DFT results

PBEsol gives Al<sub>7</sub>CuW<sub>2</sub>Ta (Cm, monoclinic) an average nearest-neighbor distance at the 12-coordinate W site of 2.760 angstrom.